Calculated properties

With RPBE on r2SCAN geometries, we obtain for the recoil ejection of S from the surface of reconstructed m-HfO2(001) with S_O substitutions at 0.9 nm⁻², introduced after reconstruction of the bare surface (PKA: outermost S with 3 S–Hf bonds to the surface, direction: outward normal, cell: 1.06 nm², temperature: 0 K) (remark: not checked against measurements) a frozen-atom removal energy (to take neutral S far away with every atom frozen) of 7.08 eV. With HSE06 on r2SCAN geometries, we obtain for the recoil ejection of F from the surface of (100) germanium substrate, originally bare with buckled dimers in a p(2×2) pattern, that has taken up 12.5 × 10¹⁴ F atoms cm⁻² (F recoil perpendicular to and away from the surface, outermost site, 1 F–Ge surface bond, cell area 1.28 nm², 0 K) (remark: the same calculation in r2SCAN missed its lab check on differences between elements' cohesive energies) a frozen-atom removal energy (to take neutral F far away with every atom frozen) of 4.73 eV. With PBEsol on r2SCAN geometries, we obtain for the recoil ejection of S from the surface of clean Mo(110) + 4.8 S/nm² (PKA: outermost S with 3 S–Mo bonds to the surface, direction: outward normal, cell: 0.84 nm², temperature: 0 K) (remark: the same calculation in r2SCAN missed its lab check on differences between elements' cohesive energies) a frozen-atom removal energy (to take neutral S far away with every atom frozen) of 6.39 eV. Calculations on the recoil ejection of F from the surface of Si(110), with one H on each top Si atom, then modified (H replaced by F: 7.2 per nm²) (kick along the outward normal to the F atom, which has 1 F-Si bond to the surface and lies 0.03 Å below the highest atom, 1.25 nm² cell at 0 K) with r2SCAN+rVV10 on r2SCAN geometries (remark: the same calculation in r2SCAN missed its lab check on differences between elements' cohesive energies) yield a frozen-atom removal energy (to take neutral F far away with every atom frozen) of 5.71 eV. Calculations on the recoil ejection of F from the surface of initially bare α-Al2O3(0001), then modified (added HF: 0.7 per nm²) (F recoil perpendicular to and away from the surface, outermost site, 1 F–Al surface bond, cell area 1.37 nm², 0 K) with RPBE on r2SCAN geometries (remark: not checked against measurements) yield a frozen-atom removal energy (to take neutral F far away with every atom frozen) of 7.04 eV.